| compound | case | functional | remark | emission width at 0 K (electron capture at charge +3) [eV] |
|---|---|---|---|---|
| β-trisilicon tetranitride | Al-Si pair (Al_Si–Si_N), on the N site with 3 Si neighbours at a mean 1.73 Å, net spin 1 μB at charge +3 and 0 μB at charge +2, in a metastable form at charge +2 | r²SCAN | one charge is never the lowest (negative U); such values missed their lab check | 0.61 |